First-principles data

crystal & method & nearest-neighbor Ag-Ag distance [Å] \\
\hline
Σ13(510)[001] symmetric tilt GB in fcc Ag & r2SCAN meta-GGA & 2.68 \\